Computed values

tetragonal Na2PbOTe in P4/mmm, keeping the Na2CdOTe lattice
functional: PBEsol
remark: doubtful: two programs disagree under PBEsol
real refractive index (589 nm): 3.420